Formula	Space group	Case	Theory	Remark	Result
4H-silicon carbide	-	Li_C center, 4H polytype, C k site, charge state +3, off-site Li resembling an interstitial-vacancy pair, free-carrier scattering neglected, directionally averaged	PBEsol (partly with r²SCAN force constants) + T-matrix and Boltzmann transport	the same calculation in r2SCAN missed its lab check on dopants that give free carriers; the defect's scattering is probably a little low; from a small supercell, whose images affect the defect strongly	lattice contribution to the thermal conductivity at 300 K with 1 × 10¹⁷ defects per cm³ 423 W/(m K); lattice thermal conductivity κL (300 K, 1e18 defects/cm³) 402 W/(m K); phonon contribution to the thermal conductivity at 300 K with 1 × 10¹⁹ defects per cm³ 309 W/(m K); lattice thermal conductivity κL (300 K, 1e20 defects/cm³) 155 W/(m K)
MgO	Fm-3m	As on Mg's site, charge +1, no free-carrier scattering	HSE06 (partly with r²SCAN force constants) + T-matrix and Boltzmann transport	the same calculation in r2SCAN missed its lab check on dopants that give free carriers; the defect's scattering is probably a little low	lattice contribution to the thermal conductivity at 300 K with 1 × 10¹⁷ defects per cm³ 54.8 W/(m K); lattice thermal conductivity κL (300 K, 1e18 defects/cm³) 54.7 W/(m K); phonon contribution to the thermal conductivity at 300 K with 1 × 10¹⁹ defects per cm³ 53.4 W/(m K); lattice thermal conductivity κL (300 K, 1e20 defects/cm³) 44.4 W/(m K); phonon heat conductivity for 1 × 10²¹ defects per cubic centimeter at 300 K 22.7 W/(m K)